Calculated properties

According to r2SCAN+SOC, HfGaZn (Imma) (on the lattice of HfGaAl) has an electronic density of states near the Fermi level (within about 0.2 eV) of 0.511 states/eV per atom.
At the PBEsol level, HfZr3Cu2 (P4mm) (on the lattice of HfZr3Au2) shows an electronic density of states near the Fermi level (within about 0.2 eV) of 0.651 states/eV per atom.
At the BEEF-vdW level, TaPt (Cmcm, No. 63) (biaxial ε∥ = -3%, (010) plane) shows an electronic density of states near the Fermi level (within about 0.2 eV) of 0.976 states/eV per atom, a mean carrier speed at the Fermi energy of 4.061 10⁵ m/s and an avg. in-plane stress (+ = tension) of -10.58 GPa.
According to HSE06, NbMo2Se2Te4 (P3m1, No. 156) (biaxial ε∥ = -4.5%, (0001) plane) has an electronic density of states near the Fermi level (within about 0.2 eV) of 0.349 states/eV per atom.
At the HSE06 level, LaCuP (P6_3/mmc, No. 194) (remark: doubtful: the average over energy may be far from the value at the Fermi level itself, and can even change the other way) shows an electronic density of states near the Fermi level (within about 0.2 eV) of 0.617 states/eV per atom.
According to HSE06, Sn2AsTe (R-3m, No. 166) has an electronic density of states near the Fermi level (within about 0.2 eV) of 0.495 states/eV per atom.
According to rVV10, Pb2NH (P-3m1, No. 164) has an electronic density of states near the Fermi level (within about 0.2 eV) of 0.252 states/eV per atom and a mean carrier speed at the Fermi energy of 5.638 10⁵ m/s.
According to PBEsol, RhB2 (Pmmn, No. 59) has an electronic density of states near the Fermi level (within about 0.2 eV) of 0.471 states/eV per atom, a direction-averaged Drude plasma frequency of 4.984 eV and a ρ × λ (directional average) of 9.193 10⁻¹⁶ Ω m².
According to LDA, CaLaPd2As2 (P-3m1, No. 164) (+2.4% uniaxial strain parallel to [11-20]) has an electronic density of states near the Fermi level (within about 0.2 eV) of 0.354 states/eV per atom.
According to OFR2, Ta3Ir5 (Amm2, No. 38) (at 12 GPa) has an electronic density of states near the Fermi level (within about 0.2 eV) of 0.538 states/eV per atom.
At the v2-sregTM level, VP (P-6m2, No. 187) shows an electronic density of states near the Fermi level (within about 0.2 eV) of 0.318 states/eV per atom and a mean carrier speed at the Fermi energy of 2.747 10⁵ m/s.
At the SCAN level, TiCuAl2 (P4/mmm, No. 123) shows an electronic density of states near the Fermi level (within about 0.2 eV) of 0.461 states/eV per atom and a mean carrier speed at the Fermi energy of 4.724 10⁵ m/s.
According to HSEsol, Hf2CN (Pnnm, No. 58) has an electronic density of states near the Fermi level (within about 0.2 eV) of 0.193 states/eV per atom.
According to PBEsol, WTi5 (R32, No. 155) has an electronic density of states near the Fermi level (within about 0.2 eV) of 1.292 states/eV per atom, a single-crystal elastic constant C11 of 140.9 GPa, a single-crystal elastic constant C12 of 147.3 GPa, a single-crystal elastic constant C13 of 121.0 GPa, a single-crystal elastic constant C33 of 219.5 GPa and a single-crystal elastic constant C44 of 24.84 GPa.
According to HSE06, TiPd2Sn (I4/mmm, No. 139) has an electronic density of states near the Fermi level (within about 0.2 eV) of 0.352 states/eV per atom and a mean carrier speed at the Fermi energy of 3.640 10⁵ m/s.
At the PBEsol level, CaRh3GaGe (P-6m2) shows an electronic density of states near the Fermi level (within about 0.2 eV) of 0.481 states/eV per atom, a Hill shear modulus of 74.12 GPa, a Young's modulus E in the Hill approximation of 190.6 GPa, a single-crystal elastic constant C11 of 218.9 GPa, a single-crystal elastic constant C12 of 74.83 GPa and a single-crystal elastic constant C13 of 124.8 GPa.
According to PBEsol, LaAgSi (I41md) (on the lattice of LaZnSi) has an electronic density of states near the Fermi level (within about 0.2 eV) of 0.800 states/eV per atom.
According to PBEsol+SOC, Sc2AgGa (Fm-3m, No. 225) has an electronic density of states near the Fermi level (within about 0.2 eV) of 0.836 states/eV per atom and a mean carrier speed at the Fermi energy of 2.528 10⁵ m/s.
According to HSE06, Sc3GeO (Pm-3m) has an electronic density of states near the Fermi level (within about 0.2 eV) of 0.790 states/eV per atom.
According to TPSS, Zr3S4Te2 (P-3m1, No. 164) (at 3 GPa) has an electronic density of states near the Fermi level (within about 0.2 eV) of 0.254 states/eV per atom.
According to rVV10, Zr2TiSe6 (C2/m, No. 12) has an electronic density of states near the Fermi level (within about 0.2 eV) of 0.151 states/eV per atom, a Hill shear modulus of 21.84 GPa, a Young's modulus E in the Hill approximation of 54.42 GPa and a ν (Hill average) of 0.246.
According to BLYP, MgIr2Ga (P4/mmm, No. 123) has an electronic density of states near the Fermi level (within about 0.2 eV) of 0.256 states/eV per atom.
According to HSE06, kotulskite (PdTe) (P6_3/mmc, No. 194) ([1-100] axis strained by +2.4%, remaining dimensions unchanged) has an electronic density of states near the Fermi level (within about 0.2 eV) of 0.395 states/eV per atom, an energy relative to the unstrained structure of 4.788 meV per atom and a tension-positive uniaxial stress of 2.951 GPa.
At the HSE06 level, WIrCuAl3 (P2/m, No. 10) shows an electronic density of states near the Fermi level (within about 0.2 eV) of 0.352 states/eV per atom.